First-principles data

Ge–H cleavage through NH3-assisted water attack on GeH3-H in aqueous solution, extra explicit H2O: 3, etchant: 1 mol/L, pathway: direct, no adduct / ωB97M-V/SMD//B3LYP-D4 (remark: this method missed its lab check) / G_rel of the reactant complex (RC) at 25 °C, with the infinitely separated reactants set to zero: 28.0 kJ mol⁻¹ / free energy change at 25 °C from the separate reactants to the transition state for Ge-O bond making, Ge-H bond breaking and H transfer: 151.0 kJ mol⁻¹ / relative Gibbs energy of the post-reaction complex (25 °C, separated reactants as zero): 23.4 kJ mol⁻¹
ordered Hf0.5Zr0.5O2 [Pc, monoclinic], yttrium–carbon defect pair (YZr–CO), polar o-phase, (001) planes stacked Hf/Zr/Hf/Zr, q = 0, spin state S = 1/2, O site with a first shell of 2 Hf + 1 Zr at d_avg = 2.11 Å, local symmetry ~C1 / r2SCAN on HSE06 geometries (remark: this charge is never the stable one) / summed spin population Σρ(C): 0.64 electrons / summed spin population Σρ(Hf): 0.06 electrons / summed spin population Σρ(O): 0.23 electrons / summed spin population Σρ(Y): 0.05 electrons / summed spin population Σρ(Zr): 0.02 electrons
bare Ti(0001) surface, ordered monolayer of the phosphonic acid C8H19O3P (R-PO(OH)2 → RPO3H* + ½ H2, R = octyl), 4.49 molecules/nm², 1 per cell / rev-vdW-DF2 (remark: not checked against measurements; r2SCAN+rVV10's magnetism here may be an artefact) / work function of the bare surface: 4.58 eV
amorphous Ga-Zn oxide (Ga:Zn = 5:1), Ga atom (bonded to 4 O; to 5 O without the defect; 2.43 Å from the defect) at an O vacancy (charge +2; the missing O was bonded to 3 Ga; nearest metals Ga at 1.7 Å, Ga at 2.4 Å, Ga at 2.7 Å, Ga at 2.9 Å and Ga at 3.2 Å) / r²SCAN (remark: such values missed their lab check; a learned potential made the glass) / ⁷¹Ga quadrupole coupling constant (C_Q): 21.5 MHz / η (EFG): 0.40
amorphous In-Ga-Zn-O (In:Ga:Zn = 3:1:2), Zn atom (bonded to 4 O; 3.96 Å from the defect) at an O vacancy with one H 4.0 Å away (charge -1; as H on metal; the missing O was bonded to 2 In and 2 Zn; the metals nearest to the vacant site are In at 1.3 Å, In at 1.7 Å, In at 2.8 Å, Zn at 3.8 Å and Ga at 3.8 Å) / HSE06 on r2SCAN geometries (remark: such values missed their lab check; a learned potential made the glass; metals trap two of the electrons, and in HSE06 such forms are almost never as stable as charge +1) / ⁶⁷Zn C_Q: 30.7 MHz
first intermediate in the aqueous cleavage of the Si-N bond of Si(NH2)F2-N(SiH3)2 (a cluster model of silicon nitride) by OH⁻ with N(CH3)4⁺, 3 further explicit waters, etchant at 1 mol/L, its parts already together, associative path; at this point: adduct / ωB97M-V/SMD//B3LYP-D4 / Wiberg bond index of the Si–N bond to the leaving group: 0.69 / IAO charge on the central Si atom: 1.85 e / IAO charge q(N) of the leaving atom: -1.32 e / Si–O Wiberg index for the newly created bond: 0.67
aqueous species TiF3–OSi(OH)3, prior to attack on the bond marked by the dash / ωB97M-V/SMD//B3LYP-D4 / Wiberg bond index of the Ti–O bond to the leaving group: 1.07 / IAO charge on the central Ti atom: 1.73 e / IAO charge q(O) of the leaving atom: -0.83 e / E_HOMO: -11.649 eV / LUMO energy level (E_LUMO, potentially a diffuse state): -0.108 eV
clean Rh(111) surface, surface Rh atom (bonded to 9 Rh, and to Ga of the adsorbate; level with the adsorbate-free surface's top heavy atom; one of 2 alike) beside reacted GaCl3 (split into ClGa (on Rh) and 2 × Cl (on Rh)), surface coverage 1.01 nm⁻² / r2SCAN on r2SCAN+rVV10 geometries (remark: other products may be lower) / ground-state partial charge on Rh from Bader analysis: -0.17 e / Bader charge of Rh with the core hole (hole charge included): -0.26 e / initial-state ΔBE(Rh 3d5/2) range across like atoms (max − min): 0.10 eV